Computed values

Crystal  System  Method  Remark  Lowest-formation-energy charge state with the Fermi level at the valence band edge of 4H-SiC [e]  Equilibrium defect charge with E_F aligned to the bottom of the conduction band of 4H-SiC [e]
Al on Si's site near the interface of nitrided SiO2 on the polar faces of 4H-SiC  4H-SiC (0001) Si-face/SiO2 after nitridation, interface 1, 0.5 Å into the 4H-SiC  HISS  one site in one model; shallow levels aren't counted  0.00  -1